Relaxed structures from a DFT study of these cases:
- N on Si's site with added H near the interface of SiO2 on Si(001) (model 3)
- N on Si's site near the interface of SiO2 on Si(001) (model 3)

They can include metastable forms and reference structures, such as a clean host or a free molecule. Learned potentials proposed many of the starting structures, and made any amorphous part.

A periodic cell (H7NO69Si132, charge +1, net moment 1 μB), relaxed in r2SCAN:
209
Lattice="10.8886 0 0 0 10.8886 0 0.5359 0.1607 30.0152" pbc="T T T"
O 2.811 8.186 0.139
O 8.325 2.698 0.234
Si 1.658 7.101 0.605
Si 3.928 9.313 0.604
Si 1.286 1.269 0.716
Si 4.393 4.1 0.68
Si 7.454 7.362 0.738
Si 9.136 9.085 0.723
Si 7.249 1.57 0.78
Si 9.447 3.756 0.822
Si 2.803 5.404 1.848
Si 8.329 5.504 1.935
Si 5.576 8.195 1.901
Si 2.835 0.021 1.957
Si 0.086 8.202 1.955
Si 5.682 2.76 2.072
Si 8.298 10.829 2.074
Si 0.046 2.599 2.169
Si 4.224 6.751 3.23
Si 4.232 1.361 3.314
Si 1.483 4.068 3.306
Si 9.715 6.768 3.346
Si 1.46 9.552 3.325
Si 7 4.154 3.382
Si 6.836 9.542 3.373
Si 9.632 1.24 3.495
Si 2.853 8.128 4.602
Si 8.27 8.138 4.646
Si 2.853 2.713 4.658
Si 8.295 2.71 4.73
Si 0.153 5.406 4.709
Si 5.559 5.453 4.682
Si 5.53 10.896 4.736
Si 0.145 10.822 4.787
Si 4.211 4.07 6.022
Si 1.518 6.785 6.021
Si 6.926 6.794 6.041
Si 4.176 9.481 6.028
Si 1.505 1.35 6.051
Si 6.915 1.358 6.068
Si 9.68 4.042 6.066
Si 9.623 9.46 6.054
Si 0.139 2.68 7.422
Si 5.555 2.718 7.393
Si 2.86 5.42 7.389
Si 8.286 5.404 7.378
Si 5.556 8.144 7.397
Si 11.003 8.108 7.374
Si 2.832 10.846 7.387
Si 8.282 10.851 7.394
Si 4.2 1.333 8.71
Si 1.509 4.047 8.748
Si 9.657 6.745 8.728
Si 1.45 9.485 8.727
Si 9.65 1.305 8.761
Si 6.93 4.053 8.752
Si 4.208 6.774 8.768
Si 6.923 9.495 8.757
Si 2.864 2.67 10.09
Si 8.277 2.667 10.098
Si 5.58 5.407 10.115
Si 11.018 5.394 10.077
Si 2.801 8.137 10.087
Si 8.292 8.091 10.079
Si 10.998 10.817 10.118
Si 5.548 10.885 10.063
Si 1.502 1.299 11.434
Si 9.667 4.028 11.418
Si 4.16 9.546 11.386
Si 6.893 1.318 11.455
Si 4.233 4.016 11.454
Si 1.462 6.747 11.454
Si 6.947 6.756 11.479
Si 9.638 9.423 11.459
Si 11.041 2.671 12.743
Si 5.521 8.2 12.688
Si 8.217 10.767 12.747
Si 8.323 5.341 12.817
Si 2.87 5.392 12.763
Si 2.855 10.872 12.834
Si 5.577 2.687 12.866
Si 10.973 8.054 12.854
Si 9.608 1.278 13.975
Si 4.259 6.798 14.038
Si 1.507 4.033 14.104
Si 1.529 9.409 14.136
Si 4.204 1.344 14.242
Si 6.966 4.029 14.236
Si 6.813 9.482 14.159
Si 9.606 6.689 14.265
Si 10.728 10.562 15.204
Si 5.899 5.808 15.408
Si 7.747 7.686 15.395
Si 8.341 2.508 15.487
Si 2.975 2.873 15.539
Si 11.034 5.277 15.549
Si 2.899 8.06 15.487
Si 5.507 10.852 15.637
O 2.129 2.038 16.718
Si 10.031 3.506 16.742
Si 4.229 4.611 16.709
O 11.059 0.203 16.753
Si 1.759 6.474 16.779
Si 4.251 9.319 16.933
Si 7.167 1.047 16.955
Si 0.618 1.736 17.244
O 2.986 5.517 17.32
Si 8.129 8.855 17.408
O 7.906 10.489 17.487
H 10.323 9.674 17.725
H 3.32 10.122 17.785
O 4.946 3.873 17.962
O 9.823 8.855 17.996
H 9.562 3.925 18.087
O 1.029 7.151 18.105
O 6.915 2.156 18.178
N 7.234 7.886 18.558
O 7.234 4.94 18.729
Si 5.607 8.522 18.727
O 0.543 1.531 18.827
Si 6.299 3.565 18.779
O 9.44 6.488 18.891
Si 10.613 7.584 18.9
Si 7.835 6.377 19.268
O 5.749 10.019 19.372
O 4.897 7.533 19.808
Si 10.955 1.369 20.344
O 5.859 3.279 20.299
O 11.022 8.243 20.288
O 9.333 1.261 20.547
O 4.602 0.979 20.88
O 7.755 6.398 20.874
Si 5.553 10.578 20.879
O 0.664 10.825 20.851
O 3.268 3.185 20.981
O 0.622 2.678 21.066
Si 4.731 2.558 21.222
O 6.995 0.162 21.417
Si 4.627 7.782 21.403
Si 10.855 9.458 21.369
O 9.258 9.719 21.505
Si 8.573 0.302 21.634
O 1.58 5.055 21.652
O 3.104 7.332 21.685
O 4.888 9.357 21.724
Si 1.859 3.439 21.761
O 5.639 6.89 22.285
Si 7.121 6.245 22.36
Si 2.406 6.136 22.53
O 5.256 2.738 22.736
O 0.635 9.05 22.75
O 7.084 4.682 22.776
O 8.834 0.889 23.105
O 1.856 2.812 23.237
O 3.587 5.283 23.228
O 7.977 7.086 23.435
Si 6.283 3.578 23.661
O 1.471 6.769 23.674
H 2.303 3.243 23.974
Si 0.752 8.154 24.086
O 7.26 2.542 24.409
Si 8.131 1.183 24.529
O 10.194 7.796 24.652
O 5.439 4.379 24.784
Si 4.011 5.122 24.776
Si 8.703 7.267 24.873
O 7.203 10.79 24.93
O 1.587 8.968 25.174
O 2.833 4.184 25.384
O 4.088 6.574 25.447
O 9.335 1.423 25.571
O 8.718 5.814 25.594
O 7.984 8.388 25.792
O 5.459 8.838 25.772
Si 6.899 9.575 25.972
O 0.758 2.705 26.174
H 3.034 10.773 26.156
Si 4.569 7.691 26.514
Si 2.262 9.58 26.512
Si 10.168 2.237 26.684
Si 2.032 3.572 26.653
O 9.354 3.599 27.031
Si 8.95 5.169 27.063
O 3.262 8.432 27.113
O 3.076 2.614 27.419
O 6.936 10.233 27.449
O 5.203 4.206 27.478
O 1.609 4.826 27.564
O 5.426 6.883 27.637
O 1.104 9.983 27.566
O 5.37 1.487 27.741
O 10.141 6.029 27.775
O 10.372 1.207 27.921
O 7.57 5.31 27.877
Si 4.54 2.835 28.061
Si 5.998 5.458 28.169
Si 6.127 0.264 28.503
Si 0.571 5.528 28.579
Si 11.024 10.765 28.596
O 9.909 9.727 29.163
O 1.368 6.73 29.299
H 7.71 7.293 29.318
O 5.059 10.208 29.276
O 7.18 0.94 29.508
O 10.954 4.408 29.62
H 2.328 2.353 29.716
O 4.415 3.09 29.654
O 5.761 5.352 29.773
O 0.94 0.301 29.928

A periodic cell (H7NO69Si132), relaxed in r2SCAN:
209
Lattice="10.8886 0 0 0 10.8886 0 0.5359 0.1607 30.0152" pbc="T T T"
O 2.814 8.208 0.132
O 8.326 2.72 0.237
Si 1.663 7.122 0.608
Si 3.93 9.332 0.611
Si 1.291 1.306 0.722
Si 4.412 4.116 0.669
Si 7.461 7.387 0.746
Si 9.146 9.109 0.729
Si 7.255 1.589 0.791
Si 9.442 3.782 0.833
Si 2.817 5.422 1.84
Si 8.33 5.529 1.95
Si 5.581 8.218 1.911
Si 2.835 0.044 1.96
Si 0.095 8.222 1.962
Si 5.688 2.781 2.079
Si 8.307 10.851 2.082
Si 0.047 2.627 2.177
Si 4.229 6.771 3.237
Si 4.234 1.384 3.321
Si 1.494 4.093 3.31
Si 1.464 9.575 3.335
Si 7.002 4.176 3.396
Si 9.722 6.793 3.358
Si 6.844 9.566 3.382
Si 9.637 1.264 3.506
Si 2.859 8.15 4.612
Si 5.536 0.032 4.745
Si 2.86 2.739 4.669
Si 8.3 2.732 4.744
Si 0.165 5.431 4.717
Si 5.562 5.475 4.697
Si 8.279 8.164 4.659
Si 0.149 10.845 4.8
Si 4.215 4.093 6.042
Si 1.525 6.809 6.038
Si 4.182 9.505 6.036
Si 1.511 1.375 6.062
Si 6.92 1.381 6.085
Si 9.689 4.066 6.075
Si 6.934 6.82 6.052
Si 9.63 9.484 6.075
Si 0.146 2.705 7.435
Si 5.561 2.74 7.414
Si 2.866 5.446 7.412
Si 8.296 5.43 7.388
Si 11.012 8.13 7.397
Si 5.565 8.171 7.408
Si 2.839 10.871 7.398
Si 8.286 10.876 7.418
Si 4.204 1.352 8.73
Si 9.664 6.763 8.75
Si 1.462 9.513 8.745
Si 9.659 1.333 8.779
Si 1.511 4.071 8.77
Si 6.942 4.082 8.764
Si 4.22 6.806 8.785
Si 6.923 9.519 8.78
Si 2.864 2.689 10.11
Si 8.29 2.703 10.116
Si 5.594 5.437 10.13
Si 11.021 5.411 10.109
Si 8.296 8.113 10.094
Si 2.82 8.172 10.11
Si 11.008 10.845 10.135
Si 5.545 10.906 10.093
Si 4.16 9.578 11.441
Si 1.507 1.325 11.465
Si 6.902 1.352 11.463
Si 4.241 4.043 11.458
Si 9.677 4.042 11.465
Si 1.474 6.783 11.463
Si 6.96 6.778 11.506
Si 9.641 9.449 11.466
Si 5.535 8.218 12.723
Si 8.235 10.814 12.745
Si 11.02 2.653 12.797
Si 2.878 5.419 12.765
Si 5.589 2.724 12.874
Si 8.335 5.368 12.858
Si 10.995 8.098 12.857
Si 2.823 10.884 12.892
Si 9.66 1.196 14.049
Si 1.512 4.057 14.101
Si 4.267 6.802 14.058
Si 1.416 9.506 14.206
Si 6.859 9.517 14.156
Si 4.2 1.399 14.251
Si 6.966 4.05 14.267
Si 9.642 6.74 14.27
Si 5.938 5.862 15.445
Si 7.867 7.808 15.437
Si 2.845 8.09 15.425
Si 8.366 2.509 15.471
Si 10.495 10.377 15.466
Si 2.997 2.959 15.567
Si 11.065 5.318 15.553
Si 5.551 10.908 15.602
O 11.156 0.338 16.745
Si 10.038 3.551 16.718
Si 4.261 4.692 16.703
O 2.188 2.19 16.8
Si 1.773 6.53 16.811
Si 4.241 9.359 16.802
Si 7.206 1.053 16.97
Si 0.656 1.822 17.236
O 3.082 5.668 17.398
Si 8.36 8.935 17.44
O 7.865 10.52 17.597
H 3.38 10.096 17.777
O 4.923 3.926 17.987
H 9.538 3.974 18.048
O 6.884 2.161 18.186
O 1.041 7.141 18.154
O 9.808 8.816 18.191
N 7.254 7.848 18.528
Si 5.691 8.531 18.486
O 0.56 1.717 18.847
Si 6.273 3.558 18.781
O 7.21 4.922 18.785
O 9.479 6.367 18.923
Si 10.574 7.577 18.906
Si 7.881 6.357 19.244
H 4.075 6.875 19.157
O 5.674 9.916 19.331
O 4.72 7.463 19.604
Si 10.944 1.271 20.285
O 5.806 3.235 20.299
O 11.03 8.048 20.392
O 9.32 1.131 20.498
O 0.667 10.69 20.65
Si 5.554 10.463 20.835
O 4.643 0.883 20.913
O 7.791 6.408 20.871
O 3.23 3.04 21.012
O 0.59 2.437 21.249
Si 4.722 2.474 21.226
Si 4.519 7.667 21.331
Si 10.908 9.366 21.321
O 7.014 10.823 21.39
O 3.015 7.153 21.516
Si 8.586 0.194 21.612
O 4.82 9.214 21.618
O 9.329 9.642 21.601
O 1.515 4.868 21.699
Si 1.835 3.256 21.832
O 5.559 6.729 22.074
Si 7.083 6.187 22.293
Si 2.322 6.018 22.483
O 5.25 2.68 22.742
O 7.077 4.629 22.723
O 0.78 9.111 22.717
O 8.762 0.893 23.051
O 3.554 5.274 23.212
O 1.943 2.694 23.333
O 7.736 7.075 23.469
Si 6.273 3.552 23.639
O 1.419 6.74 23.59
H 2.387 3.193 24.027
Si 0.706 8.135 23.996
O 7.253 2.548 24.425
O 10.078 7.8 24.364
Si 8.135 1.192 24.502
O 5.434 4.393 24.739
Si 4.01 5.142 24.753
Si 8.636 7.272 24.803
O 7.222 10.803 24.947
O 1.442 8.814 25.238
O 2.841 4.227 25.404
O 4.114 6.609 25.389
O 9.373 1.448 25.505
O 8.751 5.834 25.546
O 8.013 8.399 25.787
O 5.483 8.855 25.773
Si 6.925 9.584 25.984
H 2.94 10.704 25.978
O 0.774 2.732 26.181
Si 4.577 7.705 26.491
Si 2.205 9.535 26.469
Si 10.175 2.253 26.65
Si 2.051 3.589 26.668
O 9.35 3.613 26.986
Si 8.97 5.191 27.02
O 3.261 8.441 27.076
O 3.104 2.617 27.402
O 5.241 4.201 27.453
O 6.961 10.23 27.465
O 1.641 4.828 27.603
O 5.414 6.878 27.612
O 1.117 10.008 27.565
O 5.391 1.484 27.729
O 10.172 6.036 27.726
O 7.588 5.353 27.83
O 10.354 1.211 27.88
Si 4.568 2.838 28.049
Si 6.016 5.465 28.145
Si 6.145 0.269 28.511
Si 0.577 5.547 28.582
Si 11.026 10.792 28.586
O 9.922 9.752 29.165
O 1.362 6.758 29.299
H 7.721 7.311 29.325
O 5.071 10.219 29.277
O 7.189 0.959 29.512
O 4.444 3.103 29.637
O 10.93 4.44 29.616
H 2.347 2.404 29.741
O 5.788 5.356 29.747
O 0.944 0.362 29.901

A periodic cell (H7NO69Si132), relaxed in r2SCAN:
209
Lattice="10.8886 0 0 0 10.8886 0 0.5359 0.1607 30.0152" pbc="T T T"
O 2.818 8.205 0.14
O 8.327 2.717 0.239
Si 1.667 7.12 0.617
Si 3.935 9.33 0.615
Si 1.297 1.294 0.721
Si 4.413 4.116 0.675
Si 7.464 7.384 0.747
Si 9.149 9.107 0.732
Si 7.256 1.587 0.792
Si 9.447 3.776 0.836
Si 2.816 5.418 1.847
Si 8.332 5.524 1.949
Si 5.584 8.212 1.913
Si 2.839 0.039 1.965
Si 0.096 8.22 1.967
Si 5.689 2.778 2.081
Si 8.306 10.847 2.084
Si 0.046 2.614 2.177
Si 4.229 6.767 3.241
Si 4.236 1.38 3.324
Si 1.491 4.085 3.309
Si 1.465 9.572 3.339
Si 7.003 4.172 3.397
Si 9.721 6.789 3.358
Si 6.843 9.561 3.384
Si 9.635 1.258 3.51
Si 2.857 8.145 4.615
Si 5.534 0.026 4.746
Si 2.857 2.732 4.67
Si 8.297 2.728 4.746
Si 0.161 5.424 4.716
Si 5.561 5.47 4.698
Si 8.276 8.157 4.66
Si 0.147 10.84 4.803
Si 4.211 4.087 6.04
Si 1.52 6.802 6.037
Si 4.179 9.501 6.04
Si 1.507 1.37 6.064
Si 6.916 1.376 6.085
Si 9.685 4.062 6.077
Si 6.93 6.815 6.054
Si 9.626 9.477 6.074
Si 0.141 2.7 7.436
Si 5.554 2.733 7.413
Si 2.859 5.437 7.409
Si 8.29 5.425 7.39
Si 11.004 8.122 7.395
Si 5.559 8.164 7.411
Si 2.833 10.865 7.401
Si 8.281 10.868 7.416
Si 4.197 1.348 8.732
Si 1.452 9.506 8.743
Si 9.652 1.325 8.776
Si 1.506 4.066 8.771
Si 6.934 4.074 8.762
Si 4.21 6.795 8.781
Si 9.656 6.761 8.753
Si 6.917 9.513 8.78
Si 2.856 2.682 10.115
Si 8.279 2.691 10.111
Si 5.582 5.427 10.125
Si 11.013 5.407 10.108
Si 8.289 8.112 10.101
Si 2.808 8.16 10.102
Si 10.999 10.838 10.134
Si 5.537 10.898 10.093
Si 4.146 9.565 11.428
Si 1.499 1.31 11.465
Si 6.894 1.341 11.464
Si 4.233 4.036 11.463
Si 9.667 4.032 11.453
Si 1.461 6.779 11.465
Si 6.942 6.772 11.498
Si 9.632 9.452 11.475
Si 5.517 8.212 12.718
Si 11.007 2.643 12.787
Si 2.871 5.419 12.764
Si 8.316 5.354 12.836
Si 8.222 10.811 12.763
Si 5.574 2.703 12.876
Si 10.989 8.101 12.863
Si 2.813 10.859 12.887
Si 9.653 1.201 14.063
Si 1.512 4.034 14.082
Si 4.245 6.812 14.065
Si 4.198 1.353 14.246
Si 9.606 6.738 14.239
Si 1.414 9.498 14.229
Si 6.834 9.507 14.159
Si 6.951 4.045 14.252
Si 5.915 5.846 15.429
Si 7.812 7.764 15.415
Si 8.335 2.51 15.482
Si 2.997 2.913 15.537
Si 11.051 5.33 15.491
Si 2.859 8.107 15.47
Si 10.481 10.373 15.472
Si 5.526 10.87 15.635
Si 10.06 3.552 16.662
Si 4.248 4.638 16.67
O 11.119 0.332 16.772
O 2.178 2.161 16.779
Si 1.771 6.488 16.767
Si 4.26 9.326 16.902
Si 7.193 1.033 16.979
Si 0.655 1.811 17.239
O 2.998 5.531 17.295
Si 8.315 8.911 17.399
O 7.892 10.509 17.576
H 3.361 10.117 17.799
O 4.922 3.87 17.945
H 9.617 4.014 18.039
O 9.784 8.74 18.133
O 6.902 2.145 18.204
O 1.007 7.021 18.15
N 7.264 7.86 18.507
H 9.723 5.408 18.553
Si 5.645 8.499 18.654
O 0.535 1.753 18.847
Si 6.248 3.532 18.774
O 7.201 4.911 18.76
O 9.45 6.299 18.917
Si 10.623 7.615 18.883
Si 7.71 6.38 19.26
O 5.756 9.973 19.363
O 4.931 7.482 19.735
Si 10.936 1.315 20.297
O 5.799 3.26 20.297
O 10.987 8.069 20.373
O 9.313 1.189 20.52
O 0.641 10.718 20.646
O 4.621 0.919 20.903
O 7.753 6.415 20.868
Si 5.551 10.503 20.869
O 3.227 3.082 21.02
O 0.591 2.498 21.231
Si 4.711 2.5 21.231
Si 4.595 7.71 21.314
Si 10.869 9.4 21.318
O 6.993 10.938 21.446
Si 8.572 0.243 21.627
O 3.075 7.219 21.563
O 9.287 9.672 21.551
O 1.532 4.937 21.683
O 4.839 9.279 21.68
Si 1.833 3.323 21.829
O 5.588 6.819 22.227
Si 7.084 6.226 22.34
Si 2.372 6.074 22.474
O 5.254 2.708 22.741
O 7.087 4.659 22.743
O 0.723 9.116 22.706
O 8.819 0.887 23.081
O 3.561 5.266 23.215
O 1.904 2.756 23.33
O 7.88 7.083 23.447
Si 6.281 3.568 23.642
O 1.45 6.771 23.592
H 2.354 3.242 24.029
Si 0.751 8.165 24.009
O 7.266 2.55 24.408
Si 8.147 1.195 24.512
O 10.156 7.829 24.494
O 5.442 4.394 24.754
Si 4.016 5.144 24.753
Si 8.694 7.284 24.832
O 7.228 10.808 24.949
O 1.549 8.908 25.176
O 2.849 4.227 25.411
O 4.114 6.606 25.402
O 9.366 1.454 25.536
O 8.768 5.839 25.567
O 8.014 8.401 25.789
O 5.486 8.855 25.776
Si 6.927 9.586 25.982
H 2.999 10.756 26.08
O 0.778 2.735 26.189
Si 4.582 7.705 26.494
Si 2.244 9.566 26.48
Si 10.182 2.257 26.67
Si 2.055 3.593 26.672
O 9.361 3.618 27.014
Si 8.975 5.194 27.041
O 3.269 8.443 27.087
O 3.104 2.621 27.414
O 5.243 4.202 27.464
O 1.103 9.991 27.545
O 6.962 10.232 27.465
O 1.641 4.833 27.604
O 5.419 6.881 27.619
O 5.39 1.484 27.735
O 7.59 5.352 27.844
O 10.171 6.042 27.755
O 10.371 1.215 27.899
Si 4.569 2.839 28.055
Si 6.017 5.467 28.152
Si 6.146 0.268 28.511
Si 0.583 5.546 28.592
Si 11.036 10.783 28.583
O 9.928 9.75 29.169
O 1.368 6.755 29.309
H 7.722 7.312 29.326
O 5.074 10.217 29.282
O 7.191 0.956 29.515
O 4.446 3.101 29.645
O 10.944 4.433 29.626
H 2.351 2.4 29.746
O 5.786 5.359 29.756
O 0.973 0.337 29.894

A periodic cell (H7NO69Si132), relaxed in r2SCAN:
209
Lattice="10.8886 0 0 0 10.8886 0 0.5359 0.1607 30.0152" pbc="T T T"
O 2.807 8.205 0.14
O 8.315 2.715 0.238
Si 1.656 7.119 0.614
Si 3.925 9.329 0.609
Si 1.284 1.288 0.717
Si 4.396 4.111 0.67
Si 7.45 7.38 0.744
Si 9.135 9.101 0.727
Si 7.245 1.583 0.787
Si 9.434 3.775 0.835
Si 2.803 5.415 1.844
Si 8.316 5.521 1.947
Si 5.571 8.21 1.909
Si 2.828 0.037 1.962
Si 0.082 8.216 1.963
Si 5.673 2.772 2.075
Si 8.294 10.843 2.079
Si 10.925 2.612 2.171
Si 4.216 6.765 3.236
Si 4.223 1.377 3.321
Si 1.477 4.083 3.306
Si 1.451 9.569 3.334
Si 6.986 4.168 3.391
Si 9.706 6.785 3.355
Si 6.83 9.559 3.38
Si 9.623 1.255 3.503
Si 2.842 8.142 4.61
Si 2.843 2.729 4.666
Si 8.283 2.723 4.738
Si 0.146 5.42 4.713
Si 5.545 5.466 4.693
Si 8.261 8.154 4.655
Si 5.521 10.911 4.743
Si 0.132 10.836 4.798
Si 4.196 4.084 6.035
Si 1.505 6.799 6.032
Si 6.914 6.811 6.049
Si 4.164 9.497 6.035
Si 1.492 1.367 6.059
Si 6.902 1.373 6.079
Si 9.669 4.057 6.071
Si 9.609 9.474 6.07
Si 5.54 2.73 7.406
Si 11.014 2.696 7.431
Si 2.843 5.434 7.404
Si 8.275 5.419 7.383
Si 10.99 8.12 7.389
Si 5.542 8.159 7.405
Si 2.818 10.862 7.395
Si 8.263 10.865 7.412
Si 4.182 1.347 8.724
Si 9.64 6.755 8.744
Si 1.438 9.503 8.738
Si 9.637 1.32 8.77
Si 1.49 4.062 8.765
Si 6.919 4.071 8.758
Si 4.192 6.792 8.778
Si 6.896 9.51 8.776
Si 2.842 2.68 10.107
Si 8.263 2.684 10.104
Si 5.566 5.423 10.121
Si 10.997 5.403 10.101
Si 8.273 8.107 10.087
Si 2.788 8.156 10.101
Si 10.986 10.835 10.129
Si 5.511 10.892 10.09
Si 9.654 4.024 11.443
Si 4.115 9.566 11.434
Si 1.487 1.31 11.46
Si 6.876 1.333 11.453
Si 4.214 4.036 11.459
Si 1.443 6.773 11.463
Si 6.925 6.775 11.487
Si 9.621 9.439 11.462
Si 5.496 8.213 12.709
Si 8.21 10.799 12.74
Si 11.005 2.648 12.782
Si 2.85 5.416 12.766
Si 8.304 5.355 12.815
Si 5.555 2.692 12.862
Si 10.967 8.09 12.863
Si 2.773 10.853 12.902
Si 9.647 1.186 14.027
Si 1.491 4.046 14.096
Si 4.219 6.823 14.058
Si 6.831 9.496 14.146
Si 4.176 1.352 14.241
Si 6.932 4.048 14.219
Si 9.597 6.714 14.238
Si 1.367 9.485 14.254
Si 8.389 2.559 15.41
Si 5.896 5.84 15.401
Si 7.757 7.707 15.38
Si 2.987 2.921 15.538
Si 11.037 5.33 15.527
Si 2.844 8.109 15.489
Si 10.429 10.392 15.502
Si 5.515 10.858 15.615
Si 10.036 3.569 16.712
Si 4.239 4.648 16.674
O 11.111 0.354 16.763
O 2.173 2.171 16.779
Si 1.753 6.504 16.809
Si 7.152 1.171 16.859
Si 4.278 9.315 16.92
Si 0.644 1.834 17.242
O 2.996 5.54 17.292
Si 8.389 8.79 17.355
O 7.821 10.515 17.704
H 3.417 10.113 17.848
O 4.926 3.901 17.947
H 9.497 3.984 18.027
O 6.875 2.173 18.149
O 9.837 8.739 18.101
O 1.043 7.069 18.173
N 7.307 7.822 18.469
H 7.228 10.448 18.515
Si 5.697 8.435 18.636
O 7.231 4.92 18.739
O 0.552 1.74 18.848
Si 6.27 3.587 18.763
Si 10.591 7.544 18.917
O 9.494 6.341 18.986
Si 7.883 6.347 19.253
O 5.922 9.944 19.353
O 4.933 7.495 19.728
Si 10.951 1.332 20.305
O 5.826 3.268 20.278
O 11.034 8.105 20.366
O 9.324 1.203 20.524
O 0.658 10.748 20.683
O 4.661 0.922 20.804
O 7.72 6.403 20.863
Si 5.596 10.513 20.852
O 3.241 3.072 20.989
O 0.599 2.527 21.223
Si 4.729 2.498 21.19
Si 4.604 7.722 21.308
Si 10.889 9.407 21.314
O 9.298 9.681 21.538
O 7.017 10.969 21.454
Si 8.604 0.254 21.642
O 3.083 7.244 21.561
O 4.849 9.303 21.632
O 1.563 4.948 21.669
Si 1.855 3.336 21.81
O 5.588 6.854 22.242
Si 7.077 6.227 22.329
Si 2.384 6.09 22.465
O 5.263 2.671 22.707
O 7.05 4.662 22.749
O 0.711 9.132 22.726
O 8.848 0.884 23.1
O 3.574 5.282 23.207
O 1.942 2.757 23.306
O 7.882 7.071 23.445
Si 6.263 3.548 23.628
O 1.459 6.779 23.586
H 2.357 3.256 24.017
Si 0.746 8.164 24.011
O 7.26 2.539 24.394
Si 8.144 1.19 24.517
O 10.158 7.806 24.506
Si 4.009 5.136 24.747
O 5.407 4.338 24.753
Si 8.689 7.273 24.83
O 7.223 10.8 24.941
O 1.541 8.899 25.188
O 2.817 4.245 25.399
O 4.132 6.589 25.41
O 9.346 1.448 25.56
O 8.75 5.829 25.574
O 8.011 8.395 25.786
O 5.482 8.851 25.775
Si 6.924 9.58 25.976
H 2.998 10.746 26.087
O 0.765 2.733 26.184
Si 4.584 7.698 26.497
Si 2.242 9.556 26.485
Si 10.175 2.255 26.68
Si 2.042 3.596 26.662
O 9.357 3.615 27.029
Si 8.967 5.191 27.046
O 3.268 8.431 27.089
O 3.101 2.625 27.392
O 5.239 4.206 27.465
O 6.954 10.232 27.458
O 1.631 4.825 27.61
O 5.424 6.886 27.629
O 1.107 9.984 27.559
O 5.383 1.487 27.734
O 10.164 6.043 27.755
O 10.377 1.214 27.909
O 7.587 5.346 27.86
Si 4.56 2.842 28.046
Si 6.013 5.468 28.159
Si 6.138 0.266 28.504
Si 0.574 5.545 28.592
Si 11.031 10.774 28.588
O 9.915 9.742 29.164
O 1.361 6.755 29.306
H 7.706 7.311 29.323
O 5.064 10.217 29.277
O 7.183 0.951 29.511
O 4.423 3.103 29.637
O 10.933 4.437 29.631
H 2.331 2.379 29.724
O 5.775 5.356 29.762
O 0.954 0.319 29.912
